1. Ca5Ge3 (space group I4/mcm), r2SCAN structure: r²SCAN + Boltzmann transport with a constant mean free path (remark: not checked against measurements; the structure isn't fully relaxed; its Fermi surface is small, so slight doping could change this greatly) three-axis average of the transverse orbital MR at a field-mean free path product of 100 T nm 2.5 %, three-axis average of the transverse orbital MR at a field-mean free path product of 1000 T nm 120 %, ordinary (orbital) longitudinal magnetoresistance averaged over three axes at a field–mean-free-path product of 100 T nm 0.58 %, ordinary (orbital) longitudinal magnetoresistance averaged over three axes at a field–mean-free-path product of 1000 T nm 7.0 %